Simulation summary

compound, space group, functional, result
Ag2InSr2, "C2/c, monoclinic", r2SCAN, "electron occupation of the 4d subshell per silver atom 9.9; silver 4d band centre (filled states only, Fermi level at zero) -4.96 eV; electron occupation of the 5s subshell per indium atom 1.6; indium 5s band centre (filled states only, Fermi level at zero) -5.32 eV; electron occupation of the 5p subshell per indium atom 3.2; indium 5p band centre (filled states only, Fermi level at zero) -1.45 eV"
CaPdSn2, Cmcm, r2SCAN, "electron occupation of the 4d subshell per palladium atom 9.4; palladium 4d band centre (filled states only, Fermi level at zero) -3.60 eV; electron occupation of the 5s subshell per tin atom 1.6; tin 5s band centre (filled states only, Fermi level at zero) -7.49 eV; electron occupation of the 5p subshell per tin atom 3.0; tin 5p band centre (filled states only, Fermi level at zero) -3.04 eV"
C14H6K2O18Tb2, P-1, r2SCAN+rVV10, electron occupation of the 3p subshell per potassium atom 6.0; mean energy of the filled potassium 3p states measured from the valence band edge -11.23 eV; electron occupation of the 5d subshell per terbium atom 1.2; mean energy of the filled terbium 5d states measured from the valence band edge -4.16 eV; electron occupation of the 1s subshell per hydrogen atom 0.5; mean energy of the filled hydrogen 1s states measured from the valence band edge -6.25 eV
Co2Hf3, "Immm, orthorhombic", r2SCAN, "electron occupation of the 5d subshell per hafnium atom 3.1; hafnium 5d band centre (filled states only, Fermi level at zero) -2.22 eV; electron occupation of the 3d subshell per cobalt atom 7.9; cobalt 3d band centre (filled states only, Fermi level at zero) -2.00 eV"
gallium tantalate, "Pnc2, orthorhombic", r2SCAN, electron occupation of the 4s subshell per gallium atom 0.5; mean energy of the filled gallium 4s states measured from the valence band edge -5.84 eV; electron occupation of the 4p subshell per gallium atom 0.7; mean energy of the filled gallium 4p states measured from the valence band edge -3.87 eV; electron occupation of the 5d subshell per tantalum atom 2.3; mean energy of the filled tantalum 5d states measured from the valence band edge -3.94 eV
NbTa2W5, "I4/mmm, tetragonal", r2SCAN, "electron occupation of the 5d subshell per tantalum atom 4.0; tantalum 5d band centre (filled states only, Fermi level at zero) -2.27 eV; electron occupation of the 4d subshell per niobium atom 4.3; niobium 4d band centre (filled states only, Fermi level at zero) -2.33 eV; electron occupation of the 5d subshell per tungsten atom 5.0; tungsten 5d band centre (filled states only, Fermi level at zero) -2.30 eV"
CuF6LiRa, "P312, trigonal", r2SCAN, electron occupation of the 3d subshell per copper atom 8.7; mean energy of the filled copper 3d states measured from the valence band edge -3.05 eV; electron occupation of the 2p subshell per fluorine atom 5.7; mean energy of the filled fluorine 2p states measured from the valence band edge -1.79 eV
Cl7InSn2Tl2, "Imm2, orthorhombic", r2SCAN+rVV10, electron occupation of the 5s subshell per tin atom 1.8; mean energy of the filled tin 5s states measured from the valence band edge -5.10 eV; electron occupation of the 5p subshell per tin atom 1.5; electron occupation of the 3p subshell per chlorine atom 5.4; mean energy of the filled chlorine 3p states measured from the valence band edge -2.96 eV
Al2F2GeO4, "Pnma, orthorhombic", r2SCAN, electron occupation of the 2p subshell per oxygen atom 5.1; mean energy of the filled oxygen 2p states measured from the valence band edge -2.50 eV; electron occupation of the 2p subshell per fluorine atom 5.7; mean energy of the filled fluorine 2p states measured from the valence band edge -3.87 eV
alpha-BaO8P2Sn, -, r2SCAN, electron occupation of the 5p subshell per barium atom 6.0; mean energy of the filled barium 5p states measured from the valence band edge -10.09 eV; electron occupation of the 5s subshell per tin atom 0.6; mean energy of the filled tin 5s states measured from the valence band edge -8.15 eV; electron occupation of the 5p subshell per tin atom 0.9; mean energy of the filled tin 5p states measured from the valence band edge -5.66 eV
C8H6N4OS, "P-1, triclinic", r2SCAN+rVV10, electron occupation of the 2p subshell per carbon atom 2.7; mean energy of the filled carbon 2p states measured from the valence band edge -5.54 eV; electron occupation of the 1s subshell per hydrogen atom 0.7; mean energy of the filled hydrogen 1s states measured from the valence band edge -6.18 eV; electron occupation of the 2p subshell per oxygen atom 4.8; mean energy of the filled oxygen 2p states measured from the valence band edge -2.81 eV
CoO5Rb6Zn, "Cm, monoclinic", r2SCAN+U, electron occupation of the 4p subshell per rubidium atom 5.9; mean energy of the filled rubidium 4p states measured from the valence band edge -11.25 eV; electron occupation of the 3d subshell per zinc atom 9.9; mean energy of the filled zinc 3d states measured from the valence band edge -5.54 eV; electron occupation of the 3d subshell per cobalt atom 7.2; mean energy of the filled cobalt 3d states measured from the valence band edge -2.92 eV
RbPb2F5, Immm, r2SCAN, electron occupation of the 2p subshell per fluorine atom 5.7; mean energy of the filled fluorine 2p states measured from the valence band edge -2.62 eV
KBeScTe3, Cmcm, r2SCAN+rVV10, electron occupation of the 5p subshell per tellurium atom 4.6; mean energy of the filled tellurium 5p states measured from the valence band edge -2.38 eV
Pd5Te7, "C2/m, monoclinic", r2SCAN, "electron occupation of the 4d subshell per palladium atom 9.2; palladium 4d band centre (filled states only, Fermi level at zero) -3.17 eV; electron occupation of the 5s subshell per tellurium atom 1.8; tellurium 5s band centre (filled states only, Fermi level at zero) -11.64 eV; electron occupation of the 5p subshell per tellurium atom 4.1; tellurium 5p band centre (filled states only, Fermi level at zero) -3.40 eV"
Ge2RuSm2, "C2/m, monoclinic", r2SCAN, "electron occupation of the 4p subshell per germanium atom 2.8; germanium 4p band centre (filled states only, Fermi level at zero) -2.75 eV"
Ag8Al4Sc, "I4/mmm, tetragonal", r2SCAN, "electron occupation of the 3d subshell per scandium atom 1.8; scandium 3d band centre (filled states only, Fermi level at zero) -1.58 eV; electron occupation of the 4d subshell per silver atom 9.8; silver 4d band centre (filled states only, Fermi level at zero) -5.41 eV; electron occupation of the 3p subshell per aluminum atom 2.8; aluminum 3p band centre (filled states only, Fermi level at zero) -3.59 eV"
LaRu2PdGa4, R-3m, r2SCAN, "electron occupation of the 4d subshell per palladium atom 9.2; palladium 4d band centre (filled states only, Fermi level at zero) -3.88 eV; electron occupation of the 4s subshell per gallium atom 1.1; gallium 4s band centre (filled states only, Fermi level at zero) -6.78 eV; electron occupation of the 4p subshell per gallium atom 2.0; gallium 4p band centre (filled states only, Fermi level at zero) -3.36 eV"
Ge2ILa3S8, "C2/c, monoclinic", r2SCAN+rVV10, electron occupation of the 3p subshell per sulfur atom 4.6; mean energy of the filled sulfur 3p states measured from the valence band edge -2.16 eV; electron occupation of the 5p subshell per iodine atom 5.3; mean energy of the filled iodine 5p states measured from the valence band edge -1.24 eV
C17H14BrMnN2O4S, P-1, r2SCAN+rVV10, electron occupation of the 2p subshell per nitrogen atom 3.5; mean energy of the filled nitrogen 2p states measured from the valence band edge -5.49 eV; electron occupation of the 1s subshell per hydrogen atom 0.7; mean energy of the filled hydrogen 1s states measured from the valence band edge -6.16 eV; electron occupation of the 3d subshell per manganese atom 5.9; mean energy of the filled manganese 3d states measured from the valence band edge -1.62 eV
B2NbO6Rb, "Pmn21, orthorhombic", r2SCAN, electron occupation of the 4p subshell per rubidium atom 6.0; mean energy of the filled rubidium 4p states measured from the valence band edge -8.67 eV; electron occupation of the 4d subshell per niobium atom 2.6; mean energy of the filled niobium 4d states measured from the valence band edge -3.51 eV; electron occupation of the 2p subshell per boron atom 1.0; mean energy of the filled boron 2p states measured from the valence band edge -4.46 eV
CaAgAsO4, Cmcm, r2SCAN, electron occupation of the 4d subshell per silver atom 9.9; mean energy of the filled silver 4d states measured from the valence band edge -1.74 eV; electron occupation of the 4s subshell per arsenic atom 0.5; mean energy of the filled arsenic 4s states measured from the valence band edge -9.18 eV; electron occupation of the 4p subshell per arsenic atom 1.2; mean energy of the filled arsenic 4p states measured from the valence band edge -5.72 eV
Ge4IrPt3, "Pm, monoclinic", r2SCAN, "electron occupation of the 4p subshell per germanium atom 2.7; germanium 4p band centre (filled states only, Fermi level at zero) -4.65 eV"
Bi3FO4, "C2, monoclinic", r2SCAN, electron occupation of the 2p subshell per fluorine atom 5.7; mean energy of the filled fluorine 2p states measured from the valence band edge -3.31 eV